Simulation summary

Formula, System, Functional, Result
"third transition state in the aqueous cleavage of the Si-Si bond of SiH(OH)-Si on an edge of a ten-atom cage cut from silicon and capped with H, as on a (100) face (a cluster model of silicon) by NH2O⁻", "3 further explicit waters, etchant at 1 mol/L, associative path; at this point: H transfer", ωB97M-V/SMD//B3LYP-D4, intrinsic atomic orbital charge on the central Si 1.22 e; intrinsic atomic orbital charge on the leaving Si -0.16 e
the second intermediate in the aqueous cleavage of the Si-Si bond of SiH3-SiH3 (a cluster model of silicon) by F⁻, "2 further explicit waters, etchant at 1 mol/L, associative path; at this point: with the bond broken and a new group on the center", ωB97M-V/SMD//B3LYP-D4, intrinsic atomic orbital charge on the central Si 1.08 e; intrinsic atomic orbital charge on the leaving Si -0.31 e; Si-F Wiberg bond order (new bond) 0.60
the second intermediate in the aqueous cleavage of the Si-Ge bond of Si(GeH3)3-GeH3 (a cluster model of SiGe) by water (helped by NH3), "3 further explicit waters, etchant at 1 mol/L, associative path; at this point: with the bond broken and a new group on the center", ωB97M-V/SMD//B3LYP-D4, intrinsic atomic orbital charge on the central Si 0.59 e; intrinsic atomic orbital charge on the leaving Ge -0.36 e; Si-O Wiberg bond order (new bond) 0.72